Computed values

[PBEsol] pristine Rh(111), band of the symmetric Rh-O stretch of O bonded to three Rh (one mode per cell) at the reacting site after the step OMe* → O* + CH3* (earlier: OMe is adsorbed alone), cell area 1.0 nm² (remark: such values missed their lab check in r2SCAN+rVV10; the product may have lower forms): harmonic wavenumber = 534 cm^-1
[r²SCAN+rVV10] parallel-plate capacitor of wurtzite-type Al0.67Sc0.33N(0001) with both Mo(110) plates grounded, 8 cation planes thick, ordered alloy with zigzag chains of the rarer cation, at +2% biaxial strain, bcc Mo strained to fit the film, abrupt single-domain model, planes counted from the interface that the polarization points away from (remark: not checked against measurements; the electrode is strained by up to 5.7%): layer-averaged cation Bader charge (cation layer 1) = 2.18 e, layer-averaged cation Bader charge (cation layer 2) = 2.23 e, layer-averaged cation Bader charge (cation layer 3) = 2.23 e, layer-averaged cation Bader charge (cation layer 4) = 2.23 e, layer-averaged cation Bader charge (cation layer 5) = 2.23 e, layer-averaged cation Bader charge (cation layer 6) = 2.23 e
[G0W0@ωB97X-D3(BJ)//ωB97X-D3(BJ)] gaseous IrCp(CO)(thf), name: carbonyl(cyclopentadienyl)(tetrahydrofuran)iridium (remark: not checked against measurements): binding energy of occupied level 25, counted from the highest, with levels of like energy grouped = 25.5 eV, binding energy of occupied level 26, counted from the highest, with levels of like energy grouped = 26.8 eV, binding energy of occupied level 27, counted from the highest, with levels of like energy grouped = 32.5 eV, binding energy of occupied level 28, counted from the highest, with levels of like energy grouped = 32.8 eV
[HSE06] Zn_Hf point defect close to the interface of amorphous HfO2 on amorphous In3GaZn2O8, site in the amorphous HfO2 film, 0.9 Å off interface 2, CN = 8 (O) (remark: one site in one model; a metastable level; includes a wider rearrangement of the stack; involves a charge at which the stack's own anions bond to each other; not converged with the cell's size; this method missed its lab check; includes rebonding): mass-weighted displacement ΔQ between charge states +2 and +1 = 8.4 amu^½ Å
[r2SCAN] Hf diffusion along the coincidence interface of Ru(0001) with Ti-terminated TiN(111), matched at 16:13 surface cells, rotated by 13.9°, TiN strained by 0.3% and 0.3% (remark: this method missed its lab check; an idealized interface): substitutional Hf energy relative to the most stable Hf site there = 0.00 eV, energy difference between the substitutional Hf–vacancy pair on Ru sites and the most stable state of Hf there = 1.40 eV
[PBEsol] Ge(100)-2×1 saturated with one SH and one H per dimer (SH groups aligned on one side of the row), band of the Hf-Cl stretch of Cl bonded to Hf (the higher in wavenumber of 2 such; one mode per cell) at the reacting site after the step S-H* + HfCl4 → S-HfCl3* + HCl, cell area 1.3 nm² (remark: the product may have lower forms): harmonic wavenumber = 394 cm^-1
[HSE06] an O vacancy with added N near the interface of amorphous Al2O3 on β-Ga2O3(-201), 1.1 Å into the amorphous Al2O3 from interface 1 (remark: one site in one model; this method missed its lab check): isotropic 14N hyperfine parameter at the most spin-polarized atom in charge state +2 = 31.0 MHz
[RPBE//rev-vdW-DF2] SiH2I on Si-terminated tetragonal WSi2(112) in the presence of preadsorbed bromine (6.4 × 10¹⁴ atoms/cm²), surface cell area 1.24 nm² (remark: the same calculation in rev-vdW-DF2 missed its lab check on clean surfaces; the surface itself rearranges; the layer rearranges into a higher form than its reference, and a lower one may exist; an adsorbed state may be short-lived; the layer has a lower arrangement that the search missed): change in adsorption energy relative to the clean surface (positive = weaker binding) = 2.02 eV